ordered Sc$_{0.5}$Ga$_{0.5}$N [No. 12]
functional: DD-r²SCANH
computed smallest direct gap: 2.518 eV

TiTa$_3$N$_4$ (titanium tantalum nitride) [No. 187]
functional: PET-OMAD-S (machine-learned potential)
volume: 10 Å³/atom

V-Ir-Rh compound VIr$_2$Rh [No. 123], under biaxial strain of +2% in the (110) plane, other dimensions fixed
functional: PET-OMAD-S (machine-learned potential)
energy relative to the unstrained cell: 24.14 meV/atom
mean in-plane stress, positive in tension: 13.69 GPa

Hf2ZrRh [P4/mmm], +0.8% uniaxial strain along [110]
functional: optB88-vdW
density of states within about 0.2 eV of the Fermi level: 0.940 states/eV per atom
mean Fermi velocity: 3.511 10⁵ m/s
energy relative to the unstrained cell: 0.511 meV/atom
uniaxial stress, positive in tension: 1.010 GPa